Simulation summary

When an O atom (bonded to 3 In and 1 Zn at 2.15 to 2.39 Å) in amorphous indium-zinc oxide (5:1 In:Zn) (melt-quench model no. 2, without defects) is calculated with r²SCAN with semicore states (remark: such values missed their lab check; a learned potential made the glass), the quadrupole coupling C_Q of ¹⁷O is 1.69 MHz.
When WO2I2(a) → WO2I(a) + I(a) on the W(110) facet is calculated with harmonic transition-state theory on r²SCAN+rVV10//rev-vdW-DF2 (remark: the same calculation in rev-vdW-DF2 missed its lab check on barriers), the log10 of the forward rate constant in s⁻¹ (200 °C) is 10.5, the log10 of the forward rate constant in s⁻¹ (300 °C) is 10.9, the log10 of the forward rate constant in s⁻¹ (400 °C) is 11.1, the log10 of the backward rate constant in s⁻¹ (300 °C, per site at unit coverages) is 10.0 and the log10 of the reaction probability per collision from the gas (300 °C) is 0.0.
When the gas-phase reaction e + RhBr(CO)2 → CO⁺ + RhBr(CO) + 2e is calculated with r²SCAN-D4//ωB97X-D3(BJ) (remark: not checked against measurements), the thermochemical threshold energy at 0 K is 16.07 eV.
When the Zr_La–O_i complex in hexagonal La2O3 (charge -1, C3 but nearly C3v symmetry) is calculated with HSE06 at r²SCAN's lattice, the bond length O-Zr (at the defect) is 1.924 Å.
We ran a collision-limit estimate on ωB97M(2)//PBE0-D3(BJ) on the gas-phase reaction SiMe2(NH2)2 → SiMe(NH2)2 + Me (remark: not checked against measurements) and found that its log10 of an upper bound on the high-pressure rate constant in s⁻¹ (200 °C) is -24.5, its log10 of an upper bound on the high-pressure rate constant in s⁻¹ (300 °C) is -16.9 and its log10 of an upper bound on the high-pressure rate constant in s⁻¹ (400 °C) is -11.6.
When the HCl* + O* → OH* + Cl* step on the Ni/Si-terminated (111) facet of NiSi is calculated with rev-vdW-DF2, the Cl-H distance in the transition state (breaking bond) is 1.43 Å, the H-O distance in the transition state (forming bond) is 1.38 Å, the magnitude of the transition state's imaginary frequency (rigid slab) is 145 cm-1, the net Bader charge on the adsorbate in the transition state is -1.59 e and the zero-point correction to the forward barrier is -0.01 eV.
When the reaction N-SiH2(NEt2)* + H → N-SiH2* + HNEt2 (ligand's removal by a hydrogen atom; following N-H* + SiH2(NEt2)2 → N-SiH2(NEt2)* + HNEt2; the grafted Si is bonded to one NH of the surface) on β-Si3N4(0001) with 6.0 NH2 and 6.0 NH per nm² (1.50 nm² cell) is calculated with RPBE//r²SCAN+rVV10 (remark: not checked against measurements), the adsorption energy before reaction (negative if bound) is 0.08 eV and the reaction energy (from the separated reactants to the separated products) is -0.97 eV.
When dissociation of adsorbed HCl into Cl* and H* on Ru(0001) at a Cl precoverage of 7.9 nm⁻² (supercell area of 1.02 nm²) is calculated with r²SCAN+rVV10//rev-vdW-DF2 (remark: the same calculation in rev-vdW-DF2 missed its lab check on clean surfaces' barriers; it binds differently on the clean surface; the clean surface's value is doubtful), the energy of the transition state less that on the clean surface, both relative to the gas is 0.54 eV.
When the reaction Si-H* + SiMe3(NMe2) → Si-SiMe3* + HNMe2 (ligand exchange on a hydrogen-ended surface) on 4H-SiC(0001), with one H on each top Si atom (0.98 nm² supercell) is calculated with rev-vdW-DF2//r²SCAN+rVV10 (remark: not checked against measurements; on the hexagonally stacked one of this polytype's two terraces), the activation barrier (from the adsorbed state) is 2.61 eV, the transition-state energy (relative to the separated reactants) is 2.20 eV, the reverse barrier (from the adsorbed products) is 1.73 eV and the overall barrier (largest rise from any state to a later one, desorption included) is 2.61 eV.
We ran rev-vdW-DF2 on SiCl3CH3* on Si-terminated NiSi2(111) and found that its zero-point energy change on adsorption is 0.01 eV, its net Bader charge on the adsorbate is -0.04 e, its work function change on adsorption (one adsorbate per 1.15 nm²) is 0.03 eV and its highest harmonic wavenumber of the adsorbate is 3036 cm-1.
We ran DFT (LDA) on wurtzite AlN co-doped with Mg (25% of cation sites) and Ta (12.5% of cation sites) (Al30Mg12Ta6N48 SQS (one configuration), (0001) film strained biaxially by 0%, homogeneous +P to -P or reverse switching through the layered hexagonal structure) (remark: the same calculation in r2SCAN+rVV10 missed its lab check; real films switch at far lower fields) and found that its intrinsic coercive field from the path's steepest slope (forward) is 18.8 MV/cm and its intrinsic coercive field from the path's steepest slope (backward) is 17.5 MV/cm.
When La,Y-codoped polar orthorhombic (Pca2_1) ZrO2 with La on 6.25% and Y on 6.25% of the cation sites and compensating vacancies on 3.12% of the O sites (unstressed, disorder represented by a single Zr28La2Y2O62 quasirandom cell) is calculated with DFT-PBEsol (remark: not checked against measurements; the polar phase is strongly distorted), the lattice constant a is 5.248 Å, the lattice constant b is 5.117 Å and the lattice constant c is 5.150 Å.
We ran r²SCAN+rVV10 on a fully strained (unrelaxed in-plane) epitaxial Ru layer on Au(110) (1 ML film) and found that its work function is 4.23 eV, its shortest distance from the first layer to substrate Au is 2.71 Å, its Bader charge per atom of the first layer is 0.34 e, its magnitude of the top layer's Hirshfeld spin moment per atom is 2.44 μB and its top layer's d-band centre relative to the Fermi level is -1.32 eV.
When the reaction Rh(cod)(Cp)* → Rh(cyclo[CH2CH2CHCHCH2CHCHCH])(Cp)* + H* on Rh(111) precovered with 1.3 (Cp) per nm² (1.57 nm² cell, cod: 1,5-cyclooctadiene) is calculated with harmonic transition-state theory on rev-vdW-DF2 (remark: this method missed its lab check on clean surfaces' barriers; may be too fast, as any rise to the separated fragments isn't counted), the log10 of the forward rate constant in s⁻¹ (200 °C) is 6.9, the log10 of the forward rate constant in s⁻¹ (300 °C) is 8.0 and the log10 of the forward rate constant in s⁻¹ (400 °C) is 8.8.
When the reaction [C2H5O]* + HfCl4 → Cl* + [C2H5O]HfCl3 at a full inhibitor layer of ethanol (bound by EtOH + OH* → C2H5O* + H2O; 4.7 per nm²) on a-Ta2O5 slab with 4.7 surface OH per nm² (surface cell area 1.27 nm²) is calculated with rev-vdW-DF2//r²SCAN+rVV10 (remark: not checked against measurements; in the adsorbed product the ligand only bridges to the surface; one patch of a glass that a learned potential made; the slab has a lower form), the reaction energy (from the separated reactants to the adsorbed products) is -0.97 eV.
We ran r²SCAN+rVV10 on the etch step (*Si)(*SiH)SiF2 + HF(g) → (*SiH)SiF3 + *SiH (HF breaking the Si-Si back bond; once the site has reacted with 1 HF) on Si(110) with a monolayer of H (one on each outermost Si atom) (cell area 1.25 nm²) (remark: this method missed its lab check on barriers; a higher saddle may lie on the way) and found that its activation barrier (from the adsorbed state) is 1.23 eV, its transition-state energy (relative to the separated reactants) is 0.93 eV and its reverse barrier is 2.91 eV.